{"formula": "ferroelectric orthorhombic HfO2", "case": "Hf-site W (WHf)", "xc": "DFT-HSE06", "remark": "some electrons of W_Hf(-6) may be the host's own; W_Hf(-6) may not be converged; the host may rearrange around W_Hf(-6)", "metastable transition level above valence band (-5/-6) [eV]": 5.78, "metastable transition level below conduction band (-5/-6) [eV]": 0.31}